Calculated properties

We ran B3LYP-D4/C-PCM with no outer waters on aqueous [Ag(C10H12N2O8)(H2O)]³⁻ (roughly trigonal bipyramidal, singlet, ligand bound by 2 amine N and 2 carboxyl O; ligand, in any protonation state: ethylenediaminetetraacetate) and found that its highest vibrational wavenumber in the harmonic approximation is 3313 cm^-1.
When [TiCl(OH)3(H2O)2]− in water (distorted octahedral, doublet) is calculated with B3LYP-D4/C-PCM with no outer waters, the highest vibrational wavenumber in the harmonic approximation is 3830 cm^-1.
When [MoO2(C2HO4)(C2H2O4)(C2O4)]− in water (distorted octahedral, singlet, ligand bound by 4 carboxyl O, protonated at carboxyl O ×3; ligand, in any protonation state: oxalate) is calculated with B3LYP-D4/C-PCM with no outer waters, the highest vibrational wavenumber in the harmonic approximation is 3675 cm^-1.
We ran B3LYP-D4/C-PCM with no outer waters on [Hf(H3SiO4)(OH)2(H2O)3]⁺ in aqueous solution (distorted octahedral, singlet, ligand bound by 1 O, protonated at O ×3; ligand, in any protonation state: silicate) and found that its highest vibrational wavenumber in the harmonic approximation is 3851 cm^-1.
When the [Cd(C10H12N2O8)(H2O)]²⁻ anion in water (distorted pentagonal bipyramidal, singlet, ligand bound by 2 amine N and 4 carboxyl O; ligand, in any protonation state: ethylenediaminetetraacetate) is calculated with B3LYP-D4/C-PCM with no outer waters, the highest vibrational wavenumber in the harmonic approximation is 3824 cm^-1.
We ran B3LYP-D4/C-PCM with no outer waters on the uncharged aqueous species [Fe(CH2N5)(CH3N5)(OH)2(H2O)2] (octahedral, sextet, ligand bound by 2 ring N, protonated at ring N; ligand, in any protonation state: 5-aminotetrazolate) and found that its highest vibrational wavenumber in the harmonic approximation is 3824 cm^-1.
When the uncharged aqueous species [Pt(C2H3O2)(OH)(H2O)2] (square planar, singlet, ligand bound by 1 carboxyl O; ligand, in any protonation state: acetate) is calculated with B3LYP-D4/C-PCM with no outer waters, the highest vibrational wavenumber in the harmonic approximation is 3783 cm^-1.
When the uncharged aqueous species [Ru(C4H3O6)(OH)(H2O)2] (octahedral, triplet, ligand bound by 1 alcohol O and 2 carboxyl O, protonated at alcohol O; ligand, in any protonation state: L-tartrate) is calculated with B3LYP-D4/C-PCM with no outer waters, the highest vibrational wavenumber in the harmonic approximation is 3792 cm^-1.
We ran B3LYP-D4/C-PCM with no outer waters on aqueous-phase [CoBr(H2O)5]2+ (octahedral, singlet) (remark: a species may have a lower form) and found that its highest vibrational wavenumber in the harmonic approximation is 3777 cm^-1.
When the complex ion [Ru(NH3)6(H2O)]⁴⁺ dissolved in water (capped trigonal prismatic, singlet) is calculated with B3LYP-D4/C-PCM with no outer waters, the highest vibrational wavenumber in the harmonic approximation is 3770 cm^-1.
When aqueous-phase [Ti(H3SiO4)(H2O)5]2+ (octahedral, doublet, ligand bound by 1 O, protonated at O ×3; ligand, in any protonation state: silicate) is calculated with B3LYP-D4/C-PCM with no outer waters, the highest vibrational wavenumber in the harmonic approximation is 3818 cm^-1.